Calculated properties

GGA-PBEsol gives intermetallic Fe2CoPdNi4 (P4/mmm, no. 123) a bulk modulus K of 217 GPa. GGA-PBEsol gives In3AlNP3 (Amm2) a bulk modulus K of 77 GPa. PET-OMat-S (machine-learned potential) predicts that intermetallic EuPt5 (P6/mmm, no. 191) has a bulk modulus K of 163 GPa. MACE-MPA-0 (machine-learned potential) predicts that Ge4Si4Ta2TiZr (Pmm2, no. 25) has a bulk modulus K of 137 GPa. GGA-PBEsol predicts that chalcopyrite CdGeAs2 (I-42d) has a bulk modulus K of 61 GPa. When it is measured, the bulk modulus is 69.7 GPa. GGA-PBEsol gives intermetallic Ag7Al (Fm-3m, no. 225) a bulk modulus K of 121 GPa. r²SCAN predicts that MnCu2Ga (Fm-3m) (started as I4/mmm) has a bulk modulus K of 127 GPa. PET-MAD-S 1.6 (machine-learned potential) predicts that Al4Cu4SSe7 (Imm2, no. 44) has a bulk modulus K of 69 GPa. PET-OMat-S (machine-learned potential) gives intermetallic MnCu5 (Amm2, no. 38) (remark: not the ground state) a bulk modulus K of 73 GPa. rigid-ion Morse (force field) gives ordered Sn0.5Ge0.5O2 (I4_1/amd, no. 141) a bulk modulus K of 197 GPa. GGA-PBEsol gives intermetallic Pt2Cu3 (I4/mmm, no. 139) a bulk modulus K of 212 GPa. MACE-MPA-0 (machine-learned potential) gives bridgmanite (magnesium metasilicate) (Pnma, no. 62) a bulk modulus K of 236 GPa. In experiments on MgSiO3 (Pnma), the bulk modulus is 260 GPa (perovskite, isothermal, pressure derivative assumed 4.0, static compression).